## Ta<sub>2</sub>Ru<sub>3</sub>Rh<sub>3</sub> (#6)
SOGGA results
formation energy: -0.4 eV/atom

## TaV<sub>5</sub>W<sub>4</sub> (#123), (1 1 0) slab, 8.7 Å thick layer
PBEsol results
work function: 4.8 eV

## Ag<sub>2</sub>Ga<sub>2</sub>STe<sub>3</sub> (#5), antimony dopant on a tellurium site (site 1 of 2), 1-in-12 replacement
HSE06 results
theoretical gap between filled and empty levels: 0.594 eV
net spin moment of the cell: 1 μB
largest spin moment on one atom: 0.273 μB

## Cu<sub>2</sub>ZnCl<sub>4</sub> (#121), (1 0 1) slab, 14.2 Å thick layer
SOGGA results
remark: doubtful: it includes the strain energy of another functional's geometry
surface energy: 0.1 J/m2

## WMoSi<sub>2</sub> (#99), tantalum dopant on a molybdenum site, 1-in-8 replacement
HSE12s results
density of states within about 0.4 eV of the Fermi level: 0.255 states/eV per atom

## AuTeSe (P2/c), neutral Au vacancy (4-fold site), 24-atom cell, from the pure elements
r2SCAN results
formation energy: 1.1 eV

## Ca5VO6 (C2/m), neutral Ca vacancy (site 2 of 3), 36-atom cell, from the pure elements
r2SCAN+D3(BJ) results
remark: not the ground state; doubtful: it includes the strain energy of another functional's geometry
formation energy: 3.2 eV

## Cd<sub>2</sub>Hg<sub>3</sub>S<sub>3</sub>Se<sub>2</sub> (#44)
r2SCAN results
volume: 27 Å³/atom

## BaPd<sub>8</sub>P<sub>2</sub> (#12)
PBEsol results
remark: without LO-TO splitting
highest zone-center phonon: 370 cm-1

## Ir<sub>3</sub>PtGa<sub>4</sub> (#123), mercury dopant on a gallium site (14-fold site), 1-in-16 replacement
r2SCAN results
substitution energy: 2.4 eV

## K<sub>2</sub>Sn<sub>3</sub>Te<sub>5</sub> (#12), (0 1 0) slab, 9.0 Å thick layer
HSE06 results
electron affinity: 4.2 eV

## Mg<sub>2</sub>Hg<sub>4</sub>MnZnTe<sub>8</sub> (#121)
r2SCAN results
formation energy: -0.5 eV/atom

## CdBr2, Zn substituting for Cd in a sheet, 1 in 12
PBEsol+D3(BJ) results
theoretical widest gap near the Fermi level: 3.631 eV
theoretical gap between filled and empty levels: 3.631 eV

## SrCa<sub>2</sub>Zn<sub>2</sub> (#139)
r2SCAN results
lattice constant a: 4.970 Å
lattice constant c: 12.82 Å

## MgCoO<sub>3</sub> (#148), (0001) slab, 18.0 Å thick layer
HSE03 results
largest spin moment on one atom: 1.040 μB

## InAlAsSb (#156), magnesium dopant on an indium site (next to 1 As and 3 Sb), 1-in-8 replacement
r2SCAN results
remark: doubtful: the moment doesn't fit the electron count, so bands are partly filled on this k-mesh
net spin moment of the cell: 0.556 μB
largest spin moment on one atom: 0.071 μB

## Pd<sub>3</sub>Sn<sub>4</sub> (#166), (10-11) slab, 7.3 Å thick layer
PBEsol results
work function: 4.3 eV

## Mg2ZnNiO4 (Pm)
HSE06 results
magnetic moment: 0.2 μB/atom

## NbWMo (C2/m), (001) surface, 9.0 Å film
r2SCAN results
work function: 3.1 eV

## La<sub>2</sub>Cu<sub>2</sub>O<sub>5</sub> (#55), molybdenum dopant on a lanthanum site, 1-in-8 replacement
PET-MAD-S 1.6 (machine-learned potential) results
substitution energy: 4.8 eV

## CaIn<sub>3</sub>Bi<sub>2</sub> (#15), (0 0 1) slab, 4.5 Å thick layer
HSE06 results
work function: 4.4 eV

## PtPd<sub>2</sub>Ge<sub>4</sub> (#166), (11-20) slab, 7.9 Å thick layer
PBEsol results
work function: 4.7 eV

## SrCu<sub>2</sub>SnSb<sub>2</sub> (#164), tellurium dopant on an antimony site, 1-in-8 replacement
HISS results
density of states within about 0.4 eV of the Fermi level: 0.156 states/eV per atom

## YNbN<sub>2</sub>O (#26), (0 1 0) slab, 18.5 Å thick layer
PBEsol results
electron affinity: 3.2 eV